DFT results

- ZnSn5O6 (Pm), sheet, 2-layer: PBE+D3(BJ) hole effective mass m_h* harmonically averaged over directions 1.568 m₀
- Cd2MgTe2S (Imm2): LAK (remark: doubtful) hole effective mass m_h* harmonically averaged over directions 0.590 m₀
- Pt2TiS2Se4, sheet: revPBE hole effective mass m_h* harmonically averaged over directions 0.309 m₀
- MoSSe, sheet: GLLB-SC hole effective mass m_h* harmonically averaged over directions 0.565 m₀
- Pb5SSe2Te2 (R3m): GGA-PBEsol (remark: doubtful) hole effective mass m_h* harmonically averaged over directions 0.106 m₀
- BiSn2Sb3Te8 (Pm), sheet, 2-layer: rev-vdW-DF2 hole effective mass m_h* harmonically averaged over directions 0.370 m₀
- MgSnO2 (Aem2): LDA (remark: doubtful) hole effective mass m_h* harmonically averaged over directions 1.286 m₀
- ordered AlSe0.5S0.5 (P63mc), sheet, 3-layer: PBEsol+D3(BJ) hole effective mass m_h* harmonically averaged over directions 4.675 m₀
- BiSnSbTe4 (C2/m), sheet, 2-layer: GGA-PBE hole effective mass m_h* harmonically averaged over directions 0.548 m₀
- hexagonal lithium antimonide: GGA-PBEsol hole effective mass m_h* harmonically averaged over directions 0.436 m₀, maximum phonon frequency at Γ (simulation cell) 428.0 cm⁻¹
- Hg2Zn2S3Se (Pmm2): GGA-PBE (remark: doubtful: the gap is so narrow that the bands may be inverted) hole effective mass m_h* harmonically averaged over directions 0.114 m₀
- GaAlAsSb (R3m): GGA-PBE hole effective mass m_h* harmonically averaged over directions 0.134 m₀
- Cd3ZnTe2S2 (Cmm2): LDA hole effective mass m_h* harmonically averaged over directions 0.189 m₀, G_Hill 15.93 GPa, VRH Young's modulus 44.15 GPa, maximum phonon frequency at Γ (simulation cell) 301.0 cm⁻¹, enthalpy of mixing ΔH_mix from the P-43m end members Cd3ZnTe4 and Cd3ZnS4 40.54 meV/atom, ν (Hill average) 0.386
- ordered BaSe1.5S0.5 (Pc): WC (remark: doubtful) hole effective mass m_h* harmonically averaged over directions 1.298 m₀
- Pb3S2Se (P-3m1): LDA (remark: doubtful) hole effective mass m_h* harmonically averaged over directions 0.118 m₀
- ordered Hf0.8Ti0.2S2 (C2/m), sheet, 1L nanosheet: PBE+D3(BJ) hole effective mass m_h* harmonically averaged over directions 0.232 m₀
- Al5GaN4AsP (P3): GGA-PBEsol hole effective mass m_h* harmonically averaged over directions 0.531 m₀, G_Hill 70.90 GPa, VRH Young's modulus 180.7 GPa, maximum phonon frequency at Γ (simulation cell) 721.3 cm⁻¹, enthalpy of mixing ΔH_mix from the P31m end members Al5GaN4As2 and Al5GaN4P2 -0.420 meV/atom, ν (Hill average) 0.274
- Ti2HfSr2BaO9 (P-3m1): GGA-PBE (remark: doubtful) hole effective mass m_h* harmonically averaged over directions 1.226 m₀
- rhombohedral bismuth(III) selenide, sheet, 3-layer: rev-vdW-DF2 hole effective mass m_h* harmonically averaged over directions 4.442 m₀
- SnZnCdGeO6 (R3): GGA-PBEsol hole effective mass m_h* harmonically averaged over directions 2.931 m₀
- PtZnO2 (P4/nmm), sheet, 1 layer: LAK hole effective mass m_h* harmonically averaged over directions 1.321 m₀
- 2H-WTe2 (P63/mmc), sheet, 1 layer: GLLB-SC hole effective mass m_h* harmonically averaged over directions 0.385 m₀
- 3R-molybdenum diselenide, sheet, 4-layer: PBE+D3(BJ) hole effective mass m_h* harmonically averaged over directions 0.890 m₀
- In4Se3S (Cm): TPSS hole effective mass m_h* harmonically averaged over directions 0.223 m₀